Computed values

Crystal & Space group & Case & Theory & Hydrogen–oxygen bond distance in the defect center [Å] & H···A distance (A = nearest acceptor faced by the defect H, here O) [Å] & net integrated spin magnetization [μ_B] \\
\hline
IGZO (InGaZnO$_{4}$) & P2/m & Zn$_{Ga}$–H$_{i}$, row-ordered Ga/Zn, charge state 0, Cs symmetry & r²SCAN & 0.973 & 1.883 & 0 \\